When Cs2ThPbS4 in P2/m is calculated with MACE-MPA-0+D3(BJ) (machine-learned potential), the Debye temperature from elastic constants is 198.4 K.
When beta-CuAlO2 is calculated with PBEsol, the Debye temperature from elastic constants is 459.5 K.
When ZnCdAt4 in P2221 (superlattice with 2/2 periodicity) is calculated with PBEsol, the Debye temperature from elastic constants is 86.34 K.
When LiZn2AlSe4 in I-42m is calculated with PBEsol, the Debye temperature from elastic constants is 267.6 K.
When PdSeO4 in C2/c is calculated with PBEsol, the Debye temperature from elastic constants is 207.6 K.
We ran PBEsol on Ca3S2Te in P-3m1 and found that its Debye temperature from elastic constants is 359.9 K.
When Hf3Pd in P4/mmm is calculated with HSE12s, the Debye temperature from elastic constants is 231.0 K.
We ran PBEsol on SrNiAuAg in R3m and found that its Debye temperature from elastic constants is 197.1 K.
We ran PBEsol on CaScNi2Al4 in Amm2 and found that its Debye temperature from elastic constants is 485.9 K.
We ran HISS on SrZnO2 in P3121 and found that its Debye temperature from elastic constants is 362.8 K.
When Sr2Al2Si2P5N in P1 is calculated with PBEsol, the Debye temperature from elastic constants is 388.9 K.
We ran PBEsol on Zn3PI3 in Pm and found that its Debye temperature from elastic constants is 190.9 K.
When Ga3AlBSb5 in Imm2 is calculated with PET-OMAD-S (machine-learned potential), the Debye temperature from elastic constants is 268.3 K.
We ran HSE06 on Ta2NbWRu2 in Cmmm and found that its Debye temperature from elastic constants is 395.7 K.
When Ag2ZnTiS3Te in Cm is calculated with PBEsol, the Debye temperature from elastic constants is 192.8 K.
When Ti6CdCu2 in Fmmm is calculated with MACE-MPA-0 (machine-learned potential), the Debye temperature from elastic constants is 343.4 K.
We ran PBEsol on AgMgBO3 in P-1 and found that its Debye temperature from elastic constants is 417.9 K.
When La6Sc2SO in Fm-3m is calculated with MACE-MPA-0 (machine-learned potential), the Debye temperature from elastic constants is 236.9 K.
We ran PBEsol on ZrNbVW in F-43m and found that its Debye temperature from elastic constants is 260.9 K.
When Mg3CdO4 in P-6m2 is calculated with AM05, the Debye temperature from elastic constants is 467.4 K.
We ran PBEsol on NiZrO3 in R-3 and found that its Debye temperature from elastic constants is 479.9 K.
When InAlSe2 in I4/mcm is calculated with LDA, the Debye temperature from elastic constants is 260.0 K.
When CsIn2 in Imma is calculated with HSE06, the Debye temperature from elastic constants is 117.3 K.